Computed values

When the gas-phase reaction SiCl3(acac) → SiCl2(acac) + Cl (acac: acetylacetonato) is calculated with ωB97M-V//PBE0-D3(BJ), the bond dissociation enthalpy (BDE) at 298 K is 286.5 kJ mol⁻¹, the ΔGr at 298 K and 1 bar is 248 kJ mol⁻¹, the ΔGr at 500 K and 1 bar is 219 kJ mol⁻¹ and the ΔGr at 700 K and 1 bar is 191 kJ mol⁻¹.

When the gas-phase reaction Cr(CO)5(thf) → Cr(CO)5 + THF (thf: tetrahydrofuran) is calculated with ωB97M-V//PBE0-D3(BJ) (remark: this method missed its lab check), the bond dissociation enthalpy (BDE) at 298 K is 96.3 kJ mol⁻¹, the ΔGr at 298 K and 1 bar is 47 kJ mol⁻¹, the ΔGr at 500 K and 1 bar is 11 kJ mol⁻¹ and the ΔGr at 700 K and 1 bar is -24 kJ mol⁻¹.

When the gas-phase reaction SeClBr → SeCl + Br is calculated with ωB97M-V//PBE0-D3(BJ), the bond dissociation enthalpy (BDE) at 298 K is 188.1 kJ mol⁻¹, the ΔGr at 298 K and 1 bar is 156 kJ mol⁻¹, the ΔGr at 500 K and 1 bar is 134 kJ mol⁻¹ and the ΔGr at 700 K and 1 bar is 111 kJ mol⁻¹.

We ran r²SCAN-D4//PBE0-D3(BJ) on the gas-phase reaction Mo(C2Me2)(CO)5 → Mo(C2Me2)(CO)4 + CO (C2Me2: 2-butyne) (remark: this method missed its lab check) and found that its bond dissociation enthalpy (BDE) at 298 K is 105.5 kJ mol⁻¹.

We ran r²SCAN-D4//PBE0-D3(BJ) on the gas-phase reaction YCl2(NCO) → YCl2 + NCO (remark: not checked against measurements) and found that its bond dissociation enthalpy (BDE) at 298 K is 503.5 kJ mol⁻¹.

When the gas-phase reaction Ga(NH2)(NMe2)2 → Ga(NMe2)2 + NH2 is calculated with ωB97M(2)//PBE0-D3(BJ) (remark: not checked against measurements), the bond dissociation enthalpy (BDE) at 298 K is 374.5 kJ mol⁻¹.

When the gas-phase reaction La(OEt)3 → La(OEt)2 + OEt is calculated with CCSD(T)//PBE0-D3(BJ) (remark: not checked against measurements), the bond dissociation enthalpy (BDE) at 298 K is 446.8 kJ mol⁻¹.

We ran PBE0-D3(BJ) on the gas-phase reaction PMe2(NHtBu) → PMe2 + NHtBu (remark: not checked against measurements) and found that its bond dissociation enthalpy (BDE) at 298 K is 304.4 kJ mol⁻¹ and its reaction entropy ΔSr (298 K, 1 bar) is 193 J/(mol K).